tetragonal Ba2 S3 (I41md) | r2SCAN (remark: signs depend on the cell's orientation) | second-harmonic coefficient (d33) 22.4 pm/V | second-harmonic coefficient (d31) 2.19 pm/V
tetragonal As1 Ba4 O1 Sb1 (I4mm) | r2SCAN (remark: signs depend on the cell's orientation) | second-harmonic coefficient (d33) 38.0 pm/V | second-harmonic coefficient (d31) -17.2 pm/V
hexagonal Ba1 Ge1 O6 Te1 (P-6c2) | r2SCAN (remark: signs depend on the cell's orientation) | second-harmonic coefficient (d22) -1.30 pm/V
monoclinic As3 P1 Si2 Zn2 (C2) | r2SCAN (remark: signs depend on the cell's orientation) | second-harmonic coefficient (d16) 62.3 pm/V | second-harmonic coefficient (d23) -57.4 pm/V | second-harmonic coefficient (d14) -48.0 pm/V | second-harmonic coefficient (d22) 3.76 pm/V